DFT results

When trigonal HfSeTe (P3m1, No. 156) (at 4.5 GPa) is calculated with r2SCAN+rVV10, the a is 3.763 angstrom, the cell length c is 6.154 angstrom, the density ρ is 8.471 g/cm3, the avg. NN distance rNN is 2.706 angstrom, the shortest center-to-vertex distance in the Hf coordination polyhedron is 2.636 angstrom and the first-shell Hf bond distance (max.) is 2.846 angstrom. When SrTiPt (P4/nmm) is calculated with MS0, the atomic volume is 25.0 Å^3/atom. When cubic Y₆InBiC₂ (Fm3̄m, No. 225) is calculated with AM05, the N(E) within ~0.4 eV of EF is 0.459 states/eV per atom. When rhombohedral Pb₃CdSTe₃ (R3m, No. 160) is calculated with GGA-PBEsol, the theoretical smallest direct gap is 0.600 eV. We ran GGA-PBEsol on rhombohedral Mg₃Zn₂S₃Se₂ (R3m, No. 160) (-2.25% uniaxial strain along [1-100], other dimensions held) (remark: without LO-TO splitting) and found that its highest phonon wavenumber at q = 0 (without LO–TO splitting) is 391 cm⁻¹. We ran rVV10 on Sn4Se5Te3 (P3m1) and found that its atomic volume is 29.0 Å^3/atom. When monoclinic Fr₂Cs₃NaH₆ (Cm, No. 8) is calculated with r2SCAN+SOC, the mh* (harmonic average over directions) is 1.100 m₀. When tetragonal CsAlTe₂ (I4/mcm, No. 140) is calculated with TPSS, the theoretical E_gap is 2.13 eV. When monoclinic CsHSe (P2₁/m, No. 11) is calculated with HSE, the theoretical E_gap is 3.71 eV. When tetragonal Ti₂ZnSn (P4/mmm, No. 123) is calculated with GGA-PBEsol, the orientation-averaged ρλ product is 11.44 10⁻¹⁶ Ω m², the ρλ perpendicular to the c-axis is 9.615 10⁻¹⁶ Ω m², the ρ × λ parallel to the c axis is 18.43 10⁻¹⁶ Ω m², the isotropic Poisson ratio (VRH) is 0.331, the polycrystalline longitudinal elastic wave velocity vl is 4.968 km/s and the polycrystalline transverse sound velocity is 2.497 km/s. We ran r2SCAN+SOC on tetragonal Tl₄SbPBi₂ (I4̄, No. 82) (on the lattice of In4SbPBi2) and found that its N(E) within ~0.2 eV of EF is 0.116 states/eV per atom. We ran DD-r2SCANH on tetragonal HgZnC₄N₄S₄ (I4̄, No. 82) and found that its theoretical smallest direct gap is 5.191 eV.